Computed values

crystal & system & theory & remark & result \\
\hline
surface-hydroxylated m-ZrO$_{2}$(001) (7.5 OH_br/nm²) & surface Zr atom (bonded to 6 O, and to N of the adsorbate; 1.0 Å below the adsorbate-free surface's top heavy atom) beside the adsorbed product of the step O-H* + O-Hf(NEtMe)3* → (O)2Hf(NEtMe)2* + HNEtMe (earlier: Hf(NEtMe)4 binds at O-H and loses NEtMe as HNEtMe), θ = 0.93 nm⁻² & HSE06 ΔSCF on r2SCAN+rVV10 geometries & its lab check passed, but had no case like this; its calibration, in a metal, may not carry over; the product may have lower forms; less sure for a transition metal in a compound & Zr 3d5/2 binding energy (referenced to the vacuum level of the adsorbate-free surface, calibrated to one measured line) 186.60 eV \\
α-cristobalite SiO$_{2}$ (101) with silanol number α$_{OH}$ = 4.9 nm⁻² (single silanols) & Zr atom (in Cl2Zr; bonded to 2 Cl, and to 2 O of the surface) of the adsorbed product of the step O-H* + O-ZrCl3* → (O)2ZrCl2* + HCl (earlier: ZrCl4 binds at O-H and loses Cl as HCl), θ = 0.61 nm⁻² & PBEsol ΔSCF on r2SCAN+rVV10 geometries & its lab check passed, but had no case like this; its calibration, in a metal, may not carry over; the product may have lower forms; less sure for a transition metal in a compound & Zr 3d5/2 binding energy (referenced to the vacuum level of the adsorbate-free surface, calibrated to one measured line) 188.11 eV \\
Al$_{2}$O$_{3}$ (amorphous, 7.2 surface OH per nm²) & Zr atom (bonded to 4 N, and to O of the surface) of intact adsorbed Zr(NMe2)4, θ = 0.45 nm⁻² & HSE06 ΔSCF on r2SCAN+rVV10 geometries & its lab check passed, but had no case like this; one small patch, and a learned potential made the glass; the surface is metastable, as it has a lower form; its calibration, in a metal, may not carry over; at best metastable, as a reacted form is lower; less sure for a transition metal in a compound & Zr 3d5/2 binding energy (referenced to the vacuum level of the adsorbate-free surface, calibrated to one measured line) 185.87 eV \\
Cu(111) (clean surface) & Zr atom (bonded to 4 N, and to Cu of the surface) of intact adsorbed Zr(NMe2)4, θ = 0.67 nm⁻² & r2SCAN ΔSCF on r2SCAN+rVV10 geometries & its lab check passed, but had no case like this; its calibration, in a metal, may not carry over; less sure for a transition metal in a compound & BE(Zr 3d5/2) relative to the Fermi edge with single-line experimental calibration 180.40 eV \\
hydroxylated monoclinic HfO2(-111), with 2.3 terminal OH, 2.3 bridging OH and 2.3 H2O per nm² & Zr atom (in C6H18N3Zr; bonded to 3 N, and to 2 O of the surface) of the adsorbed product of the step O-H* + Zr(NMe2)4 → O-Zr(NMe2)3* + HNMe2, coverage 0.76 per nm² & r2SCAN ΔSCF on r2SCAN+rVV10 geometries & its lab check passed, but had no case like this; its calibration, in a metal, may not carry over; the product may have lower forms; less sure for a transition metal in a compound & Zr 3d5/2 binding energy (referenced to the vacuum level of the adsorbate-free surface, calibrated to one measured line) 185.92 eV \\
bare β-Ga2O3(010) & Zr atom (in Cl3Zr; bonded to 3 Cl, and to 3 O of the surface) of reacted ZrCl4 (split into Cl3Zr (on Ga and O) and Cl (on Ga)), coverage 0.73 per nm² & r2SCAN ΔSCF on r2SCAN+rVV10 geometries & its lab check passed, but had no case like this; the surface is metastable, as it has a lower form; its calibration, in a metal, may not carry over; other products may be lower; less sure for a transition metal in a compound & Zr 3d5/2 binding energy (referenced to the vacuum level of the adsorbate-free surface, calibrated to one measured line) 187.50 eV \\